formula; system; theory; remark; XPS chemical shift ΔEb of the O 1s level relative to its mean in the defect-free film [eV]
a-InGaZnO4 at a low density of 5.24 g/cm³; "O atom (of a hydroxyl; neighbours Ga at 1.86 Å (which has 4 O), Zn at 1.92 Å (4 O); H at 0.982 Å; 0.98 Å from the defect) at interstitial H (charge +1; as a hydroxyl; nearest metals Ga at 2.4 Å, Zn at 2.4 Å, In at 3.1 Å, Ga at 3.3 Å and Ga at 3.3 Å)"; r²SCAN ΔSCF; "a learned potential made the glass; without the cell's charged background, about 0.2 eV higher per unit of positive charge"; 1.60